DFT results

1. silicon carbide [P-6m2]: DFT-LDA (remark: doubtful: it includes the strain energy of another functional's geometry) energy relative to the P3m1 structure 1339 meV/atom